Task: estimate the DFT-LDA result for a neutral Ga vacancy in GaAlS$_{3}$ in R32, #155 (relative to the pure elements, supercell of 40 atoms) (remark: doubtful: it includes the strain energy of another functional's geometry).
Answer: defect formation enthalpy ΔH$_{f}$ 4.8 eV

Q: What does SevenNet-0 (machine-learned potential) give for a neutral Sb vacancy (site 1 of 2) in In$_{3}$NPSb in Cm, #8 (relative to the pure elements, supercell of 36 atoms)?
A: The defect formation enthalpy ΔH$_{f}$ is -0.2 eV.

Task: estimate the r2SCAN meta-GGA result for a neutral O vacancy in Yb$_{2}$O$_{2}$S in P$\bar{3}$m1, #164 (relative to the pure elements, supercell of 30 atoms) (remark: doubtful).
Answer: defect formation enthalpy ΔH$_{f}$ 2.2 eV

Task: estimate the r2SCAN meta-GGA result for a neutral Ti-on-Sb antisite (next to 10 Ti) in Ti10PdSb5 in C2 (32-atom cell, from the pure elements).
Answer: defect formation enthalpy ΔH$_{f}$ 2.2 eV

Task: estimate the r2SCAN meta-GGA result for a neutral Te self-interstitial in SrLaAgS$_{2}$Te in Cmcm, #63 (relative to the pure elements, supercell of 36 atoms).
Answer: defect formation enthalpy ΔH$_{f}$ 1.1 eV

Q: What does r2SCAN meta-GGA give for a neutral Si self-interstitial in LaZnSi in P6$_{3}$/mmc, #194 (relative to the pure elements, supercell of 36 atoms)?
A: The defect formation enthalpy ΔH$_{f}$ is 1.1 eV.

Task: estimate the r²SCAN+D3(BJ) result for a neutral vanadium vacancy (site 1 of 2) in VSe$_{2}$ in P6$_{3}$/mmc, #194 (36-site supercell, μ_V at the V-rich limit).
Answer: defect formation enthalpy ΔH$_{f}$ 4.5 eV

Task: estimate the PET-OMAD-S (machine-learned potential) result for a neutral C self-interstitial in Hf$_{3}$Ta$_{2}$NbC$_{6}$ in P$\bar{1}$, #2 (relative to the pure elements, supercell of 24 atoms).
Answer: defect formation enthalpy ΔH$_{f}$ 4.8 eV